{"compound": "tetragonal MgZrO3", "space_group": "P4mm, No. 99", "system": "on the lattice of MgTiO3", "method": "HSE", "computed smallest direct gap [eV]": 4.026}
{"compound": "tetragonal MnFe2MgN", "space_group": "P4/mmm, No. 123", "system": "-1% biaxial strain in the (001) plane", "method": "LDA", "net moment [μB/atom]": 0.52}
{"compound": "cubic Li2CdSn", "space_group": "Fm-3m, No. 225", "method": "GGA-PBEsol", "energy of formation [eV/atom]": -0.35}
{"compound": "C6H2F4O2", "space_group": "P21/c", "system": "at 1 GPa", "method": "r²SCAN+D3(BJ)", "mean electron mass [m_e]": 0.60}
{"compound": "trigonal TiMoS2Se2", "space_group": "P3m1, No. 156", "system": "-1.5% uniaxial strain along [11-20]", "method": "HSE06+D3(BJ)", "density of states within about 0.2 eV of the Fermi level [states/eV per atom]": 0.109, "energy relative to the unstrained cell [meV/atom]": 2.407, "uniaxial stress, positive in tension [GPa]": -2.824}
{"compound": "tetragonal Rb2Cd2SbBi", "space_group": "P4mm, No. 99", "method": "GGA-PBEsol", "bulk modulus [GPa]": 21}
{"compound": "gamma′-Pt3Al", "system": "-1.6% biaxial strain in the (110) plane", "method": "r²SCAN", "density of states within about 0.2 eV of the Fermi level [states/eV per atom]": 0.629, "mean Fermi velocity [10⁵ m/s]": 4.076, "energy relative to the unstrained cell [meV/atom]": 10.10, "mean in-plane stress, positive in tension [GPa]": -6.841}
{"compound": "hexagonal RbPbBi", "space_group": "P63mc, No. 186", "method": "Hartree-Fock", "computed smallest direct gap [eV]": 3.196}
{"compound": "orthorhombic Tl2Te5", "space_group": "Cmc21, No. 36", "method": "HSE", "computed band gap [eV]": 0.30}
{"compound": "orthorhombic Ca3Zn3Cd", "space_group": "Imm2, No. 44", "method": "HISS", "density of states within about 0.2 eV of the Fermi level [states/eV per atom]": 0.552}
{"compound": "cubic K3SbO4", "space_group": "P-43n, No. 218", "system": "-1.5% biaxial strain in the (001) plane", "method": "r²SCAN", "volume [Å³/atom]": 20.1}
{"compound": "cubic MgCa", "space_group": "Pm-3m, No. 221", "method": "LDA", "energy of formation [eV/atom]": -0.10}